Formula  Symmetry  Case  Functional  Largest paramagnetic-state d-shell local moment at long times [μ_B]  Highest instantaneous on-site magnetic moment of the d electrons [μ_B]  m*/m_band
Sc2MnCuSn4  Amm2  on the lattice of Sc2MnCuGa4  PBEsol+DMFT  0.422  1.890  1.225